Si(001)-(2×1):Cl surface, apart from the reacting sites, reaction SiHCl3(g) → SiHCl2* + Cl* (dissociative adsorption) at the two atoms of one dimer (bare Si and bare Si), 2.36 nm² cell; transition-state theory on r2SCAN+rVV10 (remark: this method missed its lab check on barriers); log10 r (r in s⁻¹ per free site), from the gas phase at 1 Torr and 400 °C 2.6; log10 r (r in s⁻¹ per free site), from the gas phase at 1 Torr and 600 °C 2.3; log10 r (r in s⁻¹ per free site), from the gas phase at 1 Torr and 800 °C 2.1; log10 r (r in s⁻¹ per free site), from the gas phase at 1 Torr and 1000 °C 2.0; log10(k/s⁻¹) from the adsorbed state at 400 °C 9.9; log10(k/s⁻¹) from the adsorbed state at 600 °C 10.4
clean Si0.5Ge0.5(001)-(2×1) strained to Si (−2.0%), reaction PH3(g) → PH2* + H* (dissociative adsorption) at the two atoms of one dimer (bare Ge and bare Ge), 2.36 nm² cell; transition-state theory on RPBE//r2SCAN+rVV10 (remark: r2SCAN+rVV10 missed its lab check on barriers; one random arrangement of the alloy); log10 r (r in s⁻¹ per free site), from the gas phase at 1 Torr and 400 °C -2.0; log10 r (r in s⁻¹ per free site), from the gas phase at 1 Torr and 600 °C -0.9; log10 r (r in s⁻¹ per free site), from the gas phase at 1 Torr and 800 °C -0.2; log10 r (r in s⁻¹ per free site), from the gas phase at 1 Torr and 1000 °C 0.3
α-cristobalite SiO2(101) with 4.9 F per nm², etch step (*O)SiF3 + CF2(g) → SiF3-CF2-*O (CF2 inserting into the Si-O back bond; once the site has reacted with 2 HF), 1.63 nm² cell; transition-state theory on HSE06-D3(BJ)//r2SCAN+rVV10 with a ωB97M-V cluster correction (remark: r2SCAN+rVV10 missed its lab check on barriers); log₁₀ of the barrier-crossing rate (s⁻¹ per free site) from the gas phase at 25 °C and 1 Torr -13.7; log₁₀ of the barrier-crossing rate (s⁻¹ per free site) from the gas phase at 250 °C and 1 Torr -7.7; log₁₀ of the barrier-crossing rate (s⁻¹ per free site) from the gas phase at 600 °C and 1 Torr -4.3; log10(k/s⁻¹) for barrier crossing from the adsorbed state at 25 °C -9.4; log10(k/s⁻¹) for barrier crossing from the adsorbed state at 250 °C -0.8; log10(k/s⁻¹) for barrier crossing from the adsorbed state at 600 °C 3.8